Calculations on Mg2Co3Ni3C2 in P-4m2 (ε_biax = -1.5% in the (001) plane) with LDA yield a unit-cell parameter a of 3.653 Å, a c-axis length of 7.515 Å, a density of 7.044 g/cm^3, an average nearest-neighbor distance of 1.988 Å, a minimum first-shell distance around Ni of 1.827 Å and a distance from Ni to its farthest first-shell neighbor of 1.876 Å.